Computed values

AlNb (space group No. 227) / r2SCAN+D3(BJ)-ATM / calculated band gap 0.00 eV
S₂TeZn₃ (space group No. 44) / GW (G0W0@r2SCAN) / calculated band gap 2.48 eV
B₂LuO₆Sc (space group No. 148), [0001] axis strained uniaxially by +1% / mBJ / calculated band gap 5.73 eV
CoNiSi₃W (space group No. 25) / HISS / calculated band gap 0.00 eV
SbSeCl (space group P3m1) / rev-vdW-DF2 / calculated band gap 0.84 eV
In₂TaTi₃ (space group No. 123), pressurized to 7.5 GPa / hybrid DFT (HSE06) / calculated band gap 0.00 eV
3R-molybdenum ditelluride (space group No. 160), pressurized to 1.5 GPa / B1WC / calculated band gap 1.33 eV [experimental value: MoTe2 (2H) at ambient pressure: band gap = 1.0 eV (bulk, approximate value)]
tetraarsenic triselenide (space group No. 166), pressurized to 1.5 GPa / DFT (r2SCAN) / calculated band gap 0.00 eV
CuGeInS₄ (space group No. 82), (100) plane strained biaxially by +2% / DD-RSH-CAM / calculated band gap 2.83 eV
barium zincate (space group No. 152), [11̄00] axis strained uniaxially by -3% / v2-sregTM / calculated band gap 2.39 eV
AlGa₂N₂P (space group No. 156), (112̄0) plane strained biaxially by -2% / HSEsol / calculated band gap 0.00 eV
Ba₂FHI₂ (space group No. 115), [110] axis strained uniaxially by +1.6% / DFT (PBEsol) / calculated band gap 3.44 eV